Simulation summary

Co4Ni5Ge in Cmmm, orthorhombic
functional: r2SCAN
remark: the magnetic order is undecided
maximum on-site magnetic moment: 2.02 μB
saturation magnetisation μ_0M_s: 1.04 T
unsigned degree of spin polarisation at EF: 64 %
E(lowest non-FM order) − E(FM): 0.0 meV per magnetic atom